With DFT-r2SCAN, we obtain for a Si vacancy with added 4 H near the interface of SiO2 on Si(001) (model 2) (2.7 Å into the Si from interface 1) (remark: one site in one model; includes a wider rearrangement of the stack; not checked against measurements) a binding energy (positive if bound) relative to 4 separate atoms of interstitial H 7.0 Å into the Si (Fermi level at the VBM of Si) of 5.89 eV, a binding energy (positive if bound) relative to 4 separate atoms of interstitial H 7.0 Å into the Si (Fermi level at mid-gap of Si) of 7.39 eV and a binding energy (positive if bound) relative to 4 separate atoms of interstitial H 7.0 Å into the Si (Fermi level at the CBM of Si) of 6.81 eV.